GeTe (R3m), polar rhombohedral structure, in compression along [2-1-10], other stresses relaxed / r2SCAN / compressive true stress σ_true at 12% compressive strain: 7.43 GPa